Computed values

KCaP3O9 (space group P-6c2) by r²SCAN (remark: signs depend on the cell's orientation) → second-harmonic coefficient (d22) 0.04 pm/V
half-Heusler CoVGe by r²SCAN (remark: signs depend on the cell's orientation) → second-harmonic coefficient (d14) 142 pm/V
YZrF7 (space group P21) by r²SCAN (remark: signs depend on the cell's orientation) → second-harmonic coefficient (d22) -0.06 pm/V, second-harmonic coefficient (d14) -0.03 pm/V, second-harmonic coefficient (d16) 0.02 pm/V, second-harmonic coefficient (d23) -0.01 pm/V
KNbO3 (space group Amm2) by r²SCAN (remark: signs depend on the cell's orientation) → second-harmonic coefficient (d33) 18.6 pm/V, second-harmonic coefficient (d32) 12.4 pm/V, second-harmonic coefficient (d31) 8.31 pm/V